DFT results

Formula  Space group  Functional  Result
Ag1 Pd2 Pt1  #65  DFT-r2SCAN  resistivity times mean free path along worst axis 8.27 ×10⁻¹⁶ Ω m²
Al1 Fe1 Ti1  #62  DFT-r2SCAN  resistivity times mean free path along worst axis 33.6 ×10⁻¹⁶ Ω m²; spin polarisation of current 21 %